Computed values

We ran rev-vdW-DF2 on an ordered monolayer of the aminosilane C8H21NSi (O-H* + R-SiMe2(NMe2) → O-SiMe2R* + HNMe2, R = butyl) on 4H-SiC(0001), with one OH on each top Si atom (remark: this kind of calculation missed its lab check; on the hexagonally stacked one of this polytype's two terraces; at one density or more, the reference surface relaxed to a lower form) and found that its surface coverage that minimizes the energy per molecule (out of 2.04, 2.44 and 3.05) is 2.04 molecules/nm². We ran HSE06 on r²SCAN geometries on a Ga atom (bonded to 5 O; 3.76 Å from the defect) at an O vacancy holding one H (charge -1; as H on metal; the missing O was bonded to 3 Ga; nearest metals Ga at 1.7 Å, Ga at 1.8 Å, Ga at 2.2 Å, In at 3.2 Å and Ga at 3.4 Å) in amorphous In-Ga mixed oxide with a molar In-to-Ga ratio of 1:5 (remark: such values missed their lab check; a learned potential made the glass; metals trap two of the electrons, and in HSE06 such forms are almost never as stable as charge +1) and found that its gallium-71 quadrupolar coupling C_Q is -19.4 MHz. We ran optB86b-vdW on a 5-layer stack of InSe in AbbA BccB CaaC BccB CaaC stacking (sites lettered from the bottom, anions in capitals) (remark: not checked against measurements) and found that its calculated band gap Eg is 0.6 eV. We ran HSE06 on r²SCAN geometries on an O atom (bonded to 3 In and 1 Ga at 2.04 to 2.29 Å) in amorphous In-Ga mixed oxide with a molar In-to-Ga ratio of 3:1 (defect-free, quenched sample 7) (remark: such values missed their lab check; a learned potential made the glass) and found that its C_Q (e²qQ/h) of ¹⁷O is 3.79 MHz. When the etch step Cl2(g) → Cl (on 1 Al) + Cl (on 1 O) (Cl2 breaking its Cl-Cl bond) on bare α-Al2O3(1-102) (1.22 nm² cell) is calculated with rev-vdW-DF2//r²SCAN+rVV10 (remark: not checked against measurements), the energy of adsorption before reaction (negative = favourable) is -0.77 eV and the energy of reaction (infinitely separated reactants to product) is -0.47 eV. When the dissociation of adsorbed MoOCl₃ into adsorbed MoOCl₂ and Cl on C₂H₅-precovered Mo(110) (3.6 C₂H₅ per nm²) (1.12 nm² cell) is calculated with harmonic transition-state theory on rev-vdW-DF2 (remark: this method missed its lab check on clean surfaces' barriers; the layer rearranges into a higher form than its reference, and a lower one may exist; may be too fast, as any rise to the separated fragments isn't counted; further bonds break past the saddle), the log10 of the unblocked reaction probability per gas-surface encounter at 300 °C (no blocking by the layer) is 0.0. When a germanium vacancy close to the Ge(001)/HfO₂ interface (7.5 Å into the Ge from interface 1, the upper (001) face of Ge against HfO2, at a site bonded to 4 Ge) is calculated with HSE06 (remark: one site in one model; one charge is only metastable; not converged with the cell's size; this method missed its lab check), the trap energy ET − EV for the -2/-3 transition, referenced to the Ge valence band is 0.69 eV, the thermodynamic transition level (-2/-3), energy below the conduction band minimum of Ge is -0.03 eV, the thermodynamic charge-state transition energy (-2/-3) measured from the valence band top of amorphous HfO₂ is 2.49 eV and the thermodynamic transition level (-2/-3), energy below the conduction band minimum of amorphous HfO₂ is 3.07 eV. We ran r2SCAN on interstitial W in monoclinic HfO2 (space group P21/c) (net spin 1 μB at charge +5 and 0 μB at charge +4) (remark: the spin is unsure; an unsure charge correction; such values missed their lab check) and found that its full width at half maximum of the emission band at 0 K for electron capture at charge +5 is 0.48 eV. We ran binary-encounter-Bethe (BEB) theory on Hartree-Fock orbitals with an ωB97M-V threshold on gaseous SbH(iPr)2 (name: hydridodiisopropylantimony) (remark: not checked against measurements) and found that its total ionization cross section at an incident electron energy of 70 eV is 21.3 Å², its total ionization cross section at an incident electron energy of 100 eV is 20.3 Å², its total ionization cross section at an incident electron energy of 200 eV is 15.7 Å², its total ionization cross section at an incident electron energy of 500 eV is 9.01 Å² and its total ionization cross section at an incident electron energy of 1000 eV is 5.41 Å². We ran HSE06 on Na_Ca–Y_Ca in fluorite CaF₂ (in its lowest form at each charge) (remark: the supercell may bias an open shell's anisotropy; not checked against measurements) and found that its formation energy change ΔE_form at the VBM for defect charge +1 and a -1.5% hydrostatic change in cell volume is 16 meV, its formation energy change ΔE_form at the VBM for defect charge +1 and a +1.5% hydrostatic change in cell volume is -20 meV, its change in defect formation energy at -2% biaxial strain in the (001) plane, most favorable orientation, charge state +1, Fermi level at the VBM is 29 meV, its change in defect formation energy at +2% biaxial strain in the (001) plane, most favorable orientation, charge state +1, Fermi level at the VBM is -30 meV, its ΔE_form (-1% strain, uniaxial stress ∥ [110], q = +1, EF at VBM, most stable orientation) is 3 meV and its ΔE_form (+1% strain, uniaxial stress ∥ [110], q = +1, EF at VBM, most stable orientation) is -6 meV. We ran DD-r²SCAN on the Sb_Hf defect in zircon-type HfSiO₄ (net spin 1 μB at charge -4 and 0 μB at charge -5) (remark: one charge is never the lowest (negative U); it has rearranged away from the named sites; an unsure charge correction) and found that its configuration coordinate displacement ΔQ for the -4/-5 transition is 3.02 amu^½ Å and its peak atomic displacement for the -4/-5 charge-state pair is 0.21 Å. When Ca on Al's site next to O on N's site in wurtzite AlN (space group P63mc) (charge +1, spin 1/2, about C1 symmetry, nucleus: O with 3 Al at 1.87 to 1.89 Å and 1 Ca at 2.20 Å, part of the defect, 3.75 Å from the atom with the most spin) is calculated with HSE06, the ¹⁷O hyperfine coupling (Axx + Ayy + Azz)/3 is 0.24 MHz, the anisotropic part b of the ¹⁷O hyperfine interaction (A∥ = a_iso + 2b) is -0.18 MHz, the oxygen-17 quadrupole coupling constant (QCC) is 3.17 MHz, the η is 0.02 and the atomic spin population (Voronoi partitioning) is 0.001 electrons.